DFT results

Mo_{Mn} in manganese metal (space group Fm-3m, No. 225) (x_Mo = 12.5%) was studied in AM05, where its density of states within about 0.4 eV of the Fermi level equals 1.443 states/eV per atom, its net spin moment of the cell equals 0.006 μB and its largest spin moment on one atom equals 0.065 μB.

Within r²SCAN, palladium silicide (space group Pnma, No. 62) is found to have a density of states within about 0.4 eV of the Fermi level of 0.186 states/eV per atom.